{"compound": "tetragonal AgCu2", "space_group": "I4/mmm, No. 139", "method": "r²SCAN", "volume [Å³ per atom]": 13.4}
{"compound": "trigonal Mo2Ru3Ni", "space_group": "P3m1, No. 156", "method": "r²SCAN", "lattice constant a [Å]": 2.721, "lattice constant c [Å]": 12.89, "density [g/cm³]": 11.12, "mean distance to the nearest neighbour [Å]": 2.632, "shortest distance between two atoms [Å]": 2.570}
{"compound": "PbZnTe2", "space_group": "P3m1", "system": "sheet, 2 layers", "method": "PBEsol", "theoretical band gap [eV]": 0.74}
{"compound": "monoclinic Cs3RbHg2Sn2", "space_group": "Pm, No. 6", "system": "neutral point defect V_Sn (site 1 of 2), 32-site supercell", "method": "HSE06", "remark": "doubtful", "net spin moment of the cell [μB]": 0.250, "largest spin moment on one atom [μB]": 0.005}
{"compound": "Ag2HPO4", "space_group": "P3112", "system": "Hg substituting for Ag (5-fold site), 1 in 6", "method": "r2SCAN+rVV10", "substitution energy [eV]": 0.59}
{"compound": "MnGaGe", "space_group": "P4/nmm", "system": "Ag substituting for Mn, 1 in 8", "method": "PBEsol", "density of states within about 0.4 eV of the Fermi level [states/eV per atom]": 0.567, "spin polarisation near the Fermi level [%]": -30.31, "largest spin moment on one atom [μB]": 2.151}
{"compound": "tetragonal CaBi", "space_group": "P4/mmm, No. 123", "system": "neutral point defect C_i, 32-atom simulation cell, Bi-rich chemical potentials", "method": "PBEsol", "defect formation energy [eV]": 2.61}
{"compound": "monoclinic SnGe2SeTe2", "space_group": "Cm, No. 8", "system": "(010)-oriented surface, 8.3 Å thick", "method": "HSE06", "theoretical smallest direct gap [eV]": 0.707}
{"compound": "Au3In4Sn2", "space_group": "P-3m1", "system": "neutral Sn vacancy, 36-atom cell, from the pure elements", "method": "r²SCAN", "defect formation energy [eV]": 0.53}
{"compound": "tetragonal YAgPd4Bi2", "space_group": "P4/mmm, No. 123", "method": "PBEsol", "volume [Å³ per atom]": 19.1}
{"compound": "ilmenite-type ZnSiO3", "method": "HSE06", "lattice constant a [Å]": 4.744, "lattice constant c [Å]": 13.81, "density [g/cm³]": 5.236, "mean distance to the nearest neighbour [Å]": 1.811, "shortest distance between two atoms [Å]": 1.770, "expt.": "a = 4.746, c = 13.757 Å (ilmenite), density 5.253 g/cm³ (ilmenite, X-ray density, powder X-ray diffraction)"}
{"compound": "orthorhombic Nb4Cu3", "space_group": "Cmmm, No. 65", "system": "point defect Mo_Nb (15-fold site), 1/16 substitution", "method": "optPBE-vdW", "density of states within about 0.4 eV of the Fermi level [states/eV per atom]": 0.909}